Calculated properties

crystal	case	functional	formation energy [eV/atom]
Mo3Te4Se2	nanosheet	PET-OMAD-S (machine-learned potential)	-0.38